[GGA-PBE] monoclinic GeSi2N4(010) surface [P2_1/m, no. 11], 6.0 Å film (remark: doubtful: it includes the strain energy of another functional's geometry): surface energy = 2.31 J m⁻²
[PET-OMat-S+D3(BJ) (machine-learned potential)] benitoite-type BaTiSi3O9, Li(i)[0] center, 28-atom cell, from the pure elements: formation energy E_f = -0.52 eV
[PET-OMAD-S (machine-learned potential)] monoclinic ordered AlAs0.25P0.75 [Pm, no. 6]: compression modulus = 71 GPa
[GGA-PBE] tetragonal ordered Sc0.8In0.2N [I4/m, no. 87], Al(Sc) center, 1 in 12: substitutional energy = 2.18 eV
[DFT-LDA] monoclinic CoSb2 [P21/c], (001) surface, 8.6 Å film (remark: doubtful): work function = 4.74 eV
[rigid-ion Morse (force field)] orthorhombic ordered Si0.5Ge0.5O2 [Cmmm, no. 65]: shear modulus (VRH average) = 150.4 GPa, VRH-averaged elastic modulus E = 385.6 GPa
[GGA-PBEsol] CrFeRh2 [Pmmm], (110) surface, 4.2 Å film (remark: doubtful): surface energy = 2.35 J m⁻²
[PW91] monoclinic Ag6NbVO8 [C2, no. 5]: electron effective mass m* = 1.39 mₑ